| formula | space group | method | cell volume per atom [Å³ per atom] |
|---|---|---|---|
| Cu6Ga2N | Fm-3m | HSE06 | 12 |